Simulation summary

SrMg2N2 (P-3m1), +1.5% uniaxial strain along [1-100], other dimensions held by PBEsol -> energy relative to the unstrained cell 1.699 meV/atom, uniaxial stress, positive in tension 2.840 GPa
Na2AgAsSe4 (I-4) by BEEF-vdW -> energy of formation -0.49 eV/atom
calcium orthostannate (Pbam, orthorhombic), biaxial ε∥ = +3%, (001) plane by HSE06 -> lowest optical phonon at the zone centre (negative if imaginary) 101.1 cm⁻¹
CaLa2Cu (P4mm) by PBEsol -> density of states within about 0.2 eV of the Fermi level 1.069 states/eV per atom, mean Fermi velocity 2.841 10⁵ m/s, shear modulus (Hill average) 19.70 GPa, Young's modulus (Hill average) 48.52 GPa, elastic constant C11 64.97 GPa, elastic constant C12 11.32 GPa
Ni-Al compound NiAl2 (Immm, orthorhombic) by RPA@r2SCAN (remark: doubtful: it includes the strain energy of another functional's geometry) -> energy of formation -0.37 eV/atom
Cd2Mg3SSe4 (R3m, rhombohedral) by MACE-MPA-0 (machine-learned potential) -> bulk modulus 46 GPa
barium niobium copper arsenide (BaNbCuAs2) (I-4m2, tetragonal) by AM05 -> volume 22.0 Å³/atom
calcium aluminum arsenide (CaAl2As2) (R-3m, rhombohedral) by PBEsol (remark: without LO-TO splitting) -> top optical phonon 419 cm-1
cadmium scandium oxide (CdSc2O4) (P-42m, tetragonal) by LDA -> volume 15.6 Å³/atom
yttrium aluminum nitride (Y3AlN4) (R-3m, rhombohedral) by HSE06 -> theoretical band gap 1.34 eV
thallium potassium mercury telluride (TlKHgTe) (F-43m, cubic) by mBJ (remark: doubtful) -> hole mass (harmonic mean over directions) 1.475 m_e
Hf-Ru compound Hf5Ru3 (P4/mmm, tetragonal) by PBEsol (remark: without LO-TO splitting) -> top optical phonon 206 cm-1
beryllium magnesium zinc telluride (BeMg2ZnTe4) (P-42m, tetragonal) by HSE06 -> theoretical band gap 2.74 eV
titanium(IV) nitride (R-3m, rhombohedral) by r2SCAN (remark: doubtful) -> lowest optical phonon at the zone centre (negative if imaginary) -122.5 cm⁻¹
GeRu2O6 (P-31m) by HSEsol (remark: doubtful) -> lowest optical phonon at the zone centre (negative if imaginary) -1446 cm⁻¹
ordered ZrS0.5Se1.5 (P-1, triclinic) by r2SCAN+rVV10 -> hole mass (harmonic mean over directions) 0.310 m_e